Crystal, Symmetry, Case, Method, Remark, Result
Ti2WTa2C5, No. 160, "neutral Ti antisite on the W site, 40-atom cell, from the pure elements", DFT (r2SCAN), -, formation enthalpy -2.9 eV
monoclinic strontium orthosilicate, -, "Ba replacing Sr (8-fold site), 1 in 8", r²SCAN+D3(BJ), doubtful: it includes the strain energy of another functional's geometry, substitution energy E_sub 0.5 eV
CaZnSi, No. 194, "neutral Zn monovacancy, 54-atom cell", HSE12, -, electronic density of states near the Fermi level (within about 0.4 eV) 0.091 states/eV per atom
NbV2B6, No. 166, -, SevenNet-l3i5 (machine-learned potential), -, mean atomic volume 8 Å³/atom
Ta2Pd, Fmmm, -, r²SCAN+SOC, -, electronic density of states near the Fermi level (within about 0.2 eV) 0.765 states/eV per atom; mean magnitude of the group velocity on the Fermi surface 4.518 10⁵ m/s
Li2MgGeTe4, I-4, "I substituting for Te, 1 in 16", DFT (r2SCAN), -, substitution energy E_sub -0.1 eV
Y4Hf3, No. 139, -, DFT-PBEsol, -, mean atomic volume 26 Å³/atom
MnFeS2, No. 115, "nanosheet, 2 layers", r²SCAN+D3(BJ), -, magnetic moment 1.8 μ_B/atom
Ba2Pt3, Cmce, -, DFT-PBEsol, without LO-TO splitting, highest-frequency Γ mode without LO–TO splitting 184 cm-1
(100) HfNbSn surface, No. 139, 4.0 Å film, hybrid DFT (HSE06), doubtful: it includes the strain energy of another functional's geometry, γ_surf 2.0 J/m²
MgLa2Sn9, No. 123, "neutral Sn monovacancy (site 3 of 4), 24-atom cell, from the pure elements", DFT (r2SCAN), doubtful, formation enthalpy 0.9 eV
(100) PbSbO2I surface, No. 63, 5.7 Å film, DFT (LDA), -, electron affinity 4.9 eV